## La2RhZn6 [P-3m1]
DFT (r2SCAN) results
density of states at the Fermi level: 0.61 per eV per atom

## CuTeSeCl [P21/c, monoclinic]
r2SCAN+rVV10 results
bulk modulus B: 23 GPa

## NaBi2USe6 [R3, rhombohedral]
r2SCAN+rVV10 shifted to the HSE06 gap results
calculated onset energy in excess of the band gap E_g: 0.21 eV
E_onset (direct absorption, α = 10/μm): 2.09 eV
α_direct at λ = 589 nm: 11 per μm
theoretical maximum power conversion efficiency of a 0.5 μm thick solar cell from direct absorption: 22.8 %

## PaTiO4 [P2/c, monoclinic]
DFT (r2SCAN) results
conduction-band effective mass 10° off the bc-plane normal: 1.2 m₀
effective mass of electrons at an angle of 10° to the crystallographic c axis: 9.6 m₀
electron effective mass along the b axis: 10 m₀

## Rb2FeCl4 [I4/mmm]
hybrid DFT (HSE06) results
calculated electronic band gap: 3.97 eV

## KBCF6 [P21/c, monoclinic]
DFT (r2SCAN) results
electric field gradient (EFG) V_zz at potassium nuclei: 0.74 ×10²¹ V/m²
K quadrupolar asymmetry parameter η_Q: 0.84
size of the K NMR quadrupolar coupling C_Q: 1.08 MHz
highest zero-field quadrupole resonance frequency of the K nuclei: 0.601 MHz
electric field gradient (EFG) V_zz at boron nuclei: -1.12 ×10²¹ V/m²
B quadrupolar asymmetry parameter η_Q: 0.05

## GdCrTeO6 [P-31c]
r2SCAN+U results
second-order elastic constant C11: 293 GPa
second-order elastic constant C12: 131 GPa
second-order elastic constant C13: 105 GPa
second-order elastic constant C33: 194 GPa
second-order elastic constant C44: 81.6 GPa
second-order elastic constant C15: 23.8 GPa

## ScZr4 [Imma, orthorhombic]
DFT (r2SCAN) results
electric field gradient (EFG) V_zz at scandium nuclei: 1.44 ×10²¹ V/m²
Sc quadrupolar asymmetry parameter η_Q: 0.69
size of the Sc NMR quadrupolar coupling C_Q: 7.67 MHz
highest zero-field quadrupole resonance frequency of the Sc nuclei: 1.56 MHz

## CaMgAuAl [Cmc21, orthorhombic]
DFT (r2SCAN) results
calculated electronic band gap: 0.00 eV

## Bi2CuIrO8 [Cmmm, orthorhombic]
DFT (r2SCAN) results
remark: metallic, and in good metals electrons carry most of the heat
Pugh's ductility index (B/G): 2.41
longitudinal elastic wave velocity (v_l): 5.04 km/s
transverse sound velocity: 2.60 km/s
mean acoustic wave velocity: 2.92 km/s
Debye temperature (Θ_D): 375 K
amorphous limit of the lattice thermal conductivity: 1.1 W m⁻¹ K⁻¹

## Cr3Rh4Ga [I4/mmm]
DFT (r2SCAN) results
number of electrons in occupied 3d states per Cr atom: 4.9
barycentre of the filled part of the Cr 3d band referenced to the Fermi energy: -1.95 eV
number of electrons in occupied 4d states per Rh atom: 8.3
barycentre of the filled part of the Rh 4d band referenced to the Fermi energy: -2.76 eV
number of electrons in occupied 4s states per Ga atom: 1.2
barycentre of the filled part of the Ga 4s band referenced to the Fermi energy: -7.14 eV

## Li2MgSiSe4 [Pmn21, orthorhombic]
hybrid DFT (HSE06) results
calculated direct band gap: 3.48 eV
calculated electronic band gap E_g with SOC included: 3.47 eV

## La2Pd3AuSb4 [P-4m2, tetragonal]
DFT (r2SCAN) results
ε_1 at 633 nm: 2.0
imaginary part of the dielectric function at 633 nm: 20

## CuAuTe2Se2 [P2/c]
DFT (r2SCAN) results
avg. Bader charge (Cu): 0.33 e
avg. Bader charge (Au): -0.03 e
avg. Bader charge (Te): 0.17 e
avg. Bader charge (Se): -0.32 e

## NaSrYBr6 [P-31c, trigonal]
hybrid DFT (HSE06) results
calculated electronic band gap: 5.25 eV

## Sr2PtGe [P21/m]
DFT (r2SCAN) results
number of electrons in occupied 5d states per Pt atom: 9.4
barycentre of the filled part of the Pt 5d band referenced to the Fermi energy: -3.14 eV
number of electrons in occupied 4s states per Ge atom: 1.6
barycentre of the filled part of the Ge 4s band referenced to the Fermi energy: -8.48 eV
number of electrons in occupied 4p states per Ge atom: 3.8
barycentre of the filled part of the Ge 4p band referenced to the Fermi energy: -2.15 eV

## MgCoGe [P4/nmm, tetragonal]
DFT (r2SCAN) results
number of electrons in occupied 3d states per Co atom: 8.1
barycentre of the filled part of the Co 3d band referenced to the Fermi energy: -1.95 eV
number of electrons in occupied 4s states per Ge atom: 1.6
barycentre of the filled part of the Ge 4s band referenced to the Fermi energy: -9.36 eV
number of electrons in occupied 4p states per Ge atom: 3.6
barycentre of the filled part of the Ge 4p band referenced to the Fermi energy: -3.60 eV

## SrPt3Zn2 [P6/mmm, hexagonal]
DFT (r2SCAN) results
bulk modulus B: 135 GPa

## CaLaNi6Pt2B2 [P6/mmm, hexagonal]
DFT (r2SCAN) results
number of electrons in occupied 5d states per Pt atom: 9.2
barycentre of the filled part of the Pt 5d band referenced to the Fermi energy: -2.94 eV
number of electrons in occupied 2p states per B atom: 2.7
barycentre of the filled part of the B 2p band referenced to the Fermi energy: -4.30 eV

## CsCd2MnBr8 [P-1, triclinic]
r2SCAN+U+rVV10 results
average Bader volume per Cs atom: 40.5 Å^3
average Bader volume per Cd atom: 18.6 Å^3
average Bader volume per Mn atom: 10.8 Å^3
average Bader volume per Br atom: 36.0 Å^3

## Ca2MgIr3Ge4 [P-4m2, tetragonal]
DFT (r2SCAN) results
free-carrier plasma energy without interband screening: 4.24 eV
unscreened plasma energy (minimum over polarisation directions): 2.84 eV
lowest plasmon energy: 16.77 eV
localised surface plasmon Q factor (−ε_1/ε_2) for 633 nm light: 0.88
solar absorptance of an opaque sample: 36 %
visible light transmittance of a 10 nm film: 40 %

## ZnWO4 (zinc tungsten oxide) [C2/c, monoclinic]
r2SCAN+rVV10 results
avg. Bader charge (Zn): 1.43 e
avg. Bader charge (W): 3.08 e
avg. Bader charge (O): -1.13 e

## PtGa2Br8 [C2/m, monoclinic]
r2SCAN+rVV10 shifted to the HSE06 gap results
E_onset (direct absorption, α = 1/μm): 3.43 eV
calculated onset energy in excess of the band gap E_g: 0.16 eV
E_onset (direct absorption, α = 10/μm): 4.11 eV
α_direct at λ = 589 nm: 0.00 per μm
theoretical maximum power conversion efficiency of a 0.5 μm thick solar cell from direct absorption: 1.3 %

## Pd2Ag2Zn [I4/mmm, tetragonal]
DFT (r2SCAN) results
E_f: -0.31 eV per atom